Computed values

[r2SCAN] orthorhombic Ba₂SnS₃F₂(011) slab (Pnma), outermost layer Ba, subsurface S: isotropic part of the surface stress tensor (positive for tension) = 0.0 N/m
[r2SCAN] orthorhombic ordered W₀.₅Mo₀.₅O₃(010) slab (Amm2), outermost layer a half-occupied layer of O, subsurface WMoO₂: isotropic part of the surface stress tensor (positive for tension) = 1.0 N/m
[r2SCAN] orthorhombic YRhGa(001) slab (Pnma), outermost layer Ga, subsurface Rh: isotropic part of the surface stress tensor (positive for tension) = 0.6 N/m
[r2SCAN] tetragonal EuPd₂P₂(103) slab (I4/mmm), outermost layer Pd, subsurface P: isotropic part of the surface stress tensor (positive for tension) = 0.2 N/m